KNaBr2F8 in I422, neutral Br vacancy, 24-atom cell, from the pure elements
functional: MACE-MPA-0+D3(BJ) (machine-learned potential)
ΔE_f: 4.1 eV

1T-HfSe2 in P-3m1, sheet, 1 layer
functional: PBE0@PBE
electron affinity: 4.3 eV

InGaAl2Sb4 in P1, no. 1, Cd_{In} defect, 1 out of 4
functional: MACE-MPA-0 (machine-learned potential)
substitution energy: 0.2 eV

LuYPCl in R3m
functional: PET-OMAD-S (machine-learned potential)
remark: doubtful: it relaxed to a cell whose proportions differ from the given one's by over 8%
single-crystal elastic constant C44: 24.93 GPa
Poisson's ratio (Voigt–Reuss–Hill average): 0.270
polycrystalline longitudinal sound velocity: 3.554 km s⁻¹
speed of sound (shear waves, polycrystal): 1.995 km s⁻¹
θ_D from the mean sound velocity: 238.5 K

Mg2AsI in P3m1, no. 156
functional: PBEsol
mean atomic volume: 26 Å³/atom

Nb2SSe3 in P3m1, neutral B interstitial, 24-atom cell
functional: LDA
remark: doubtful
electronic DOS in a window of about ±0.4 eV centered on the Fermi energy: 0.474 states/eV per atom

BiSb3S2Te4 in Cm, no. 8
functional: PBE+D3(BJ)
length of lattice vector a: 7.234 angstrom
lattice constant b: 4.180 angstrom
lattice constant c: 19.38 angstrom

RhCo2NiAl4 in P4/mmm, no. 123
functional: LDA
electronic DOS in a window of about ±0.4 eV centered on the Fermi energy: 0.482 states/eV per atom
spin polarization near E_F: 5.77 %
largest atomic spin magnetic moment: 0.228 μB